Computed values

- dried amorphous SiO2 surface with strained, exposed Si and a free OH density of 1.4 nm⁻², C atom (bonded to 3 H and Si; one of 3 alike) of intact adsorbed SiMe3(NEt2), surface concentration Γ = 0.69 nm⁻²: r2SCAN ΔSCF on r2SCAN+rVV10 geometries (remark: its lab check passed, but had no case like this; one small patch, and a learned potential made the glass; the surface is metastable, as it has a lower form) E_B(C 1s) (adsorbate-free surface E_vac = 0, calibrated to one experimental line) 290.57 eV
- alpha-Al2O3 (R-3c), P on O's site, net spin 1 μB at charge +4 and 0 μB at charge +3: HISS (remark: it has rearranged away from the named sites; an unsure charge correction; such values missed their lab check) emission linewidth at 0 K for electron capture by the +4 charge state 0.71 eV, FWHM at 0 K of the luminescence from hole capture by a centre of charge +3 0.72 eV
- two-atom system of uncharged N and As in free space, lowest-lying state found, classical elastic scattering, repulsive part of the interaction, N initially at rest, vs. As lab kinetic energy: scalar-relativistic r2SCAN (remark: not checked against measurements) nuclear stopping cross section at 635 eV 404 eV Å², nuclear stopping cross section at 1905 eV 688 eV Å², nuclear stopping cross section at 6349 eV 1060 eV Å², nuclear stopping cross section at 19047 eV 1390 eV Å²
- gas-phase reaction Si(NMe2)3(NC4H8) → Si(NMe2)3 + NC4H8, NC4H8: pyrrolidino: a collision-limit estimate on PBE0-D3(BJ) (remark: not checked against measurements) log10 of the upper limit to the high-pressure-limit rate constant (s⁻¹) at 200 °C -21.5, log10 of the upper limit to the high-pressure-limit rate constant (s⁻¹) at 300 °C -14.1, log10 of the upper limit to the high-pressure-limit rate constant (s⁻¹) at 400 °C -8.8
- gas-phase dissociative ionization e⁻ + SnH3(OiPr) → SnH3⁺ + OiPr + 2 e⁻: r2SCAN-D4//ωB97X-D3(BJ) (remark: not checked against measurements) 0 K thermochemical threshold energy 10.85 eV
- ordered Hf0.5Zr0.5O2 (P2_1), N interstitial defect (N_i), ordered alloy: DD-RSH-CAM (remark: a lower state may be missing; this method missed its lab check on levels) ZPL energy for hole capture by the -1 charge state 3.66 eV, lattice reorganization energy λ (h⁺ capture, initial q = -1) 1.44 eV, avg. phonon energy (h⁺ capture at q = -1) 79 meV, crossing-point barrier for nonradiative multiphonon hole capture by the center in charge state -1 0.85 eV, luminescence band maximum for radiative capture of a hole by the defect with charge -1 2.22 eV, FWHM at room temperature of the luminescence from hole capture by a centre of charge -1 0.83 eV
- the gas-phase ion-pair formation e⁻ + B(OMe)3 → B(OMe)2⁺ + OCH3⁻ + e⁻: PBE0-D3(BJ)//ωB97X-D3(BJ) (remark: not checked against measurements) 0 K thermochemical threshold energy 10.23 eV
- the reaction 3 Mo(C6H6)2(g) + 6 SiH2Cl2(g) → Mo3Si(s) + 6 C6H6(g) + SiCl4(g) + 4 SiCl2(g) + 6 H2(g): r2SCAN+rVV10//rev-vdW-DF2 (remark: this method missed its lab check, putting depositions too far uphill) ΔE_el for the reaction 1.01 eV, reaction Gibbs energy at 200 °C with all gaseous species at partial pressures of 1 bar -4.62 eV, reaction Gibbs energy at 300 °C with all gaseous species at partial pressures of 1 bar -5.70 eV, reaction Gibbs energy at 400 °C with all gaseous species at partial pressures of 1 bar -6.79 eV
- O* on GaN(10-10) (1 OH per top-layer Ga, 1 H per top-layer N), at an adsorbate coverage of 1.01 per square nanometre: HSE06-D3//r2SCAN+rVV10 (remark: not checked against measurements; a bond of the surface opens) adsorbate binding energy E_b (more negative = stronger binding) -2.09 eV, adsorption energy with respect to 1/2 O2(g) 0.63 eV
- a-TiO2 with a surface OH coverage of 4.1 per nm², reaction O-[C5H13O2Si]* + HfCl4 → O-HfCl3* + [C5H13O2Si]Cl* at a full inhibitor layer of trimethoxy(propyl)silane (bound by Si(nPr)(OMe)3 + H* → SiC5H13O2* + CH4O; 2.0 per nm²), less one molecule per cell,, 1.46 nm² surface unit cell: r2SCAN+rVV10 (remark: not checked against measurements; one patch of a glass that a learned potential made) transition-state energy relative to the separated reactants -0.36 eV, E_TS − E_IS, with the adsorbed state as initial state (IS) 1.46 eV
- Ru(0001) (clean surface), reaction Ta(NtBu)(NMe2)3 → Ta(NtBu)(NMe2)2* + NMe2* (Ta(NtBu)(NMe2)3 = (tert-butylimido)tris(dimethylamido)tantalum) at a full inhibitor layer of (dimethylamino)trimethylsilane (bound by SiMe3(NMe2) → SiC5H14N* + ½ H2; 1.9 per nm²), 1.57 nm² surface unit cell: rev-vdW-DF2//r2SCAN+rVV10 (remark: not checked against measurements; from a constrained structure, not a true saddle; the inhibitors move aside, over an unknown barrier) transition-state energy relative to the separated reactants 1.80 eV, E_TS − E_IS, with the adsorbed state as initial state (IS) 1.97 eV, ΔE_TS = E_TS(with inhibitor) − E_TS(without inhibitor), best site on each surface 4.71 eV
- amorphous oxide with a metal composition of In:Ga:Zn = 1:1:2, In atom (bonded to 5 O; to 6 O without the defect; 2.46 Å from the defect) at an O vacancy holding one H (charge +1; as H on metal; the missing O was bonded to 2 In and 2 Zn; nearest metals Zn at 1.9 Å, In at 2.1 Å, In at 2.5 Å, Zn at 3.0 Å and Ga at 3.4 Å): r2SCAN meta-GGA (remark: not checked against measurements; a learned potential made the glass; without the cell's charged background, about 0.2 eV higher per unit of positive charge; with the core hole its sign may differ) In 1s BE shift (initial state only) vs. mean In BE of the defect-free film 0.78 eV, change in the atom's initial-state In 1s binding energy on introducing the defect 0.38 eV
- a-InGaZnO4 with a surface OH coverage of 6.9 per nm², reaction BuSH → SBu* + H* (by S-H scission; BuSH = butanethiol), 1.16 nm² surface unit cell: rev-vdW-DF2//r2SCAN+rVV10 (remark: r2SCAN+rVV10 missed its lab check on barriers; a lower path may exist; one patch of a glass that a learned potential made; the slab has a lower form) E_TS − E_IS, with the adsorbed state as initial state (IS) 0.47 eV, transition-state energy relative to the separated reactants -0.37 eV
- clean (111) facet of Cu2O, ordered monolayer of the amine C10H6F17N (R-NH2 → RNH2*, R = 1H,1H,2H,2H-perfluorodecyl), areal density 3.23 nm⁻², 1-molecule supercell: rev-vdW-DF2 (remark: a non-stoichiometric surface may be more stable; includes a rearrangement of the surface) N_gauche in the tails 0 per cell, average number of bonds formed with the substrate 1 per molecule, molecule–substrate bond length d(N–Cu) 1.95 Å
- Al self-diffusion along the Σ3 (112)[1-10] symmetric tilt grain boundary in fcc Al: RPBE (remark: the same calculation in r2SCAN missed its lab check) energy barrier for aluminum-vacancy migration parallel to [1-10] 0.33 eV, energy barrier for aluminum-vacancy migration parallel to [11-1] 0.44 eV, Al self-interstitial migration energy along [1-10] 0.29 eV, Al self-interstitial migration energy along [11-1] 0.30 eV
- the second transition state in the aqueous cleavage of the Si-Si bond of SiH2(OH)-SiH2SiH3 (a cluster model of silicon) by HF, 3 further explicit waters, etchant at 1 mol/L, associative path; at this point: Si-Si breaks: B3LYP-D4/C-PCM Si–Si distance to the leaving group 3.479 Å, imag. freq. (abs. value) 57 cm-1